PET-MAD-S 1.6 (machine-learned potential) gives La5Pb3 (space group P63/mcm) (+2.4% biaxial strain in the (0001) plane) an energy relative to the unstrained cell of 7.533 meV/atom and a mean in-plane stress, positive in tension of 1.369 GPa.
EAM (force field) predicts that Au2PdPt (space group P2/m) (uniaxial strain ∥ [001]: +1%) has an energy relative to the unstrained cell of 0.434 meV/atom and a uniaxial stress, positive in tension of 0.872 GPa.
MACE-MPA-0 (machine-learned potential) predicts that B4CCo10Te (space group I422) (-2% biaxial strain parallel to (001)) has an energy relative to the unstrained cell of 8.503 meV/atom and a mean in-plane stress, positive in tension of -7.433 GPa.
MEAM (force field) gives PdCo3 (space group R-3m) (-2.25% biaxial strain in the (0001) plane) an energy relative to the unstrained cell of 15.38 meV/atom and a mean in-plane stress, positive in tension of -9.522 GPa.
SevenNet-0+D3(BJ) (machine-learned potential) predicts that AsLu2O8P (space group I-4m2) (-1.6% biaxial strain parallel to (100)) has an energy relative to the unstrained cell of 7.327 meV/atom and a mean in-plane stress, positive in tension of -6.335 GPa.
PBEsol gives Ru2PtAgAl (space group I4mm) (+3% uniaxial strain along [110]) (remark: doubtful) an energy relative to the unstrained cell of 6.812 meV/atom.
MACE-MPA-0 (machine-learned potential) gives Cu2GeLi4Sb (space group P-4m2) ((100) plane strained biaxially by +3.6%, remaining dimensions unchanged) an energy relative to the unstrained cell of 15.56 meV/atom and a mean in-plane stress, positive in tension of 4.278 GPa.
PBE gives Au2KRb (space group Fm-3m) (-2.4% biaxial strain parallel to (001)) an energy relative to the unstrained cell of 3.233 meV/atom and a mean in-plane stress, positive in tension of -0.583 GPa.
PET-OMAD-S (machine-learned potential) gives Hf2AgCd (space group P4mm) (+3% biaxial strain in the (001) plane, other dimensions held) an energy relative to the unstrained cell of 20.88 meV/atom and a mean in-plane stress, positive in tension of 5.268 GPa.
MACE-MPA-0 (machine-learned potential) gives Ge4Ni2PdPt (space group Pm) (+1.5% biaxial strain parallel to (001)) an energy relative to the unstrained cell of 3.493 meV/atom and a mean in-plane stress, positive in tension of 2.401 GPa.
PBEsol gives a 2D sheet of In2SSe (in-plane uniaxial ε = +1%, ⊥ shortest lattice translation) an energy relative to the unstrained cell of 0.544 meV/atom and a uniaxial stress, positive in tension of 0.522 N/m.
r²SCAN predicts that cristobalite-type BPO4 (space group I-4) (-0.5% uniaxial strain along [100]) has an energy relative to the unstrained cell of 0.223 meV/atom and a uniaxial stress, positive in tension of -0.631 GPa.
revPBE+D3(BJ) predicts that a 2D sheet of zinc dichloride (biaxial in-plane strain ε = -1%) has an energy relative to the unstrained cell of 1.705 meV/atom and a mean in-plane stress, positive in tension of -0.625 N/m.
LDA gives Al2SeS (space group P-6m2) (-1.2% biaxial strain in the (0001) plane) an energy relative to the unstrained cell of 2.687 meV/atom and a mean in-plane stress, positive in tension of -1.622 GPa.
PBEsol predicts that C5Si4Sn (space group P3m1) ([0001] axis strained by +2%, remaining dimensions unchanged) has an energy relative to the unstrained cell of 6.655 meV/atom and a uniaxial stress, positive in tension of 9.301 GPa.
PBE gives O4SiSn (space group P2) (+1.6% biaxial strain parallel to (100)) an energy relative to the unstrained cell of 1.039 meV/atom and a mean in-plane stress, positive in tension of 0.945 GPa.
PET-OMAD-S (machine-learned potential) predicts that Al3AsIn5P7 (space group Cm) (-3% biaxial strain parallel to (001)) has an energy relative to the unstrained cell of 12.57 meV/atom and a mean in-plane stress, positive in tension of -2.942 GPa.
LDA predicts that GeSiSn2 (space group P3m1) (-0.75% biaxial strain parallel to (0001)) has an energy relative to the unstrained cell of 1.417 meV/atom and a mean in-plane stress, positive in tension of -1.147 GPa.
PBE predicts that magnesium germanium nitride (space group R3m) (-2% biaxial strain parallel to (0001)) has an energy relative to the unstrained cell of 10.16 meV/atom and a mean in-plane stress, positive in tension of -6.770 GPa.
CHGNet 0.3.0 (machine-learned potential) predicts that Ba3O9Ti2Zr (space group P4mm) (-1.2% biaxial strain parallel to (001)) has an energy relative to the unstrained cell of 1.877 meV/atom and a mean in-plane stress, positive in tension of -1.756 GPa.
SevenNet-0 (machine-learned potential) gives SnGeSi10 (space group Cm) (+1.2% biaxial strain in the (001) plane) an energy relative to the unstrained cell of 2.825 meV/atom and a mean in-plane stress, positive in tension of 1.696 GPa.
SevenNet-0 (machine-learned potential) gives ZnS (space group P63mc) (+3.38% shear strain between [1-100] and [0001]) an energy relative to the unstrained cell of 1.983 meV/atom and a shear stress of 0.923 GPa.
PBE gives GeN8Si5 (space group Pm) ([100] axis strained by +2%, remaining dimensions unchanged) (remark: doubtful) an energy relative to the unstrained cell of 4.757 meV/atom.
r2SCAN+rVV10 predicts that 2H-molybdenum ditelluride (uniaxial strain ∥ [11-20]: -2%) has an energy relative to the unstrained cell of 4.190 meV/atom and a uniaxial stress, positive in tension of -2.566 GPa.
EAM (force field) gives CoNi2Pd (space group Pmm2) ((010) plane strained biaxially by +2.4%, remaining dimensions unchanged) an energy relative to the unstrained cell of 14.69 meV/atom and a mean in-plane stress, positive in tension of 7.525 GPa.
rigid-ion Morse (force field) gives MgO2Zn (space group P4/mmm) ([110] axis strained by +3%, remaining dimensions unchanged) an energy relative to the unstrained cell of 6.886 meV/atom and a uniaxial stress, positive in tension of 7.353 GPa.
PBEsol gives MgGeO3 (space group C2/m) (+2% biaxial strain in the (001) plane) (remark: doubtful) an energy relative to the unstrained cell of 6.694 meV/atom.
EAM (force field) gives CsCl-type AlNi ((111) plane strained biaxially by +4.5%, remaining dimensions unchanged) an energy relative to the unstrained cell of 50.20 meV/atom and a mean in-plane stress, positive in tension of 14.09 GPa.
GFN1-xTB (tight binding) gives Al4As3Sb (space group Pmm2) ((100) plane strained biaxially by -2.4%, remaining dimensions unchanged) an energy relative to the unstrained cell of 13.71 meV/atom and a mean in-plane stress, positive in tension of -4.306 GPa.
PET-OMAD-S (machine-learned potential) gives Al3As5In3P (space group P3m1) (+3% biaxial strain parallel to (0001)) an energy relative to the unstrained cell of 17.03 meV/atom and a mean in-plane stress, positive in tension of 3.486 GPa.
PBE gives Ca2O6SSe (space group Pmn2_1) ((001) plane strained biaxially by +3.6%, remaining dimensions unchanged) an energy relative to the unstrained cell of 12.19 meV/atom and a mean in-plane stress, positive in tension of 3.616 GPa.
SevenNet-0 (machine-learned potential) predicts that Rh2O3(II)-type gallium(III) oxide (+1.2% biaxial strain parallel to (001)) has an energy relative to the unstrained cell of 3.070 meV/atom and a mean in-plane stress, positive in tension of 4.099 GPa.